DFT results

aluminum phosphate in I-4, no. 82 by SevenNet-0 (machine-learned potential) -> energy relative to the P3221 phase -9.42 meV per atom
trigonal selenium by PBE+D3(BJ) -> energy relative to the P3221 phase 0.00 meV per atom
Te in Pm-3m by DFT-LDA (remark: doubtful: it includes the strain energy of another functional's geometry) -> energy relative to the P3221 phase 16.08 meV per atom
rocksalt mercury telluride, initialized in the R-3m phase by GGA-PBE (remark: doubtful) -> energy relative to the P3221 phase 86.13 meV per atom
α-PbO2-type germanium dioxide in Pbcn, no. 60 by GGA-PBE (remark: doubtful: it includes the strain energy of another functional's geometry) -> energy relative to the P3221 phase 32.92 meV per atom
S in P3121 by DFT-LDA -> energy relative to the P3221 phase -0.01 meV per atom
silica in P6_222, no. 180 by BKS (force field) -> energy relative to the P3221 phase 11.43 meV per atom